Calculated properties

Formula	Symmetry	System	Method	Surface energy [J/m²]
C₆N₄	P2₁/c, No. 14	(1 0 1̄) slab	r2SCAN+rVV10	0.17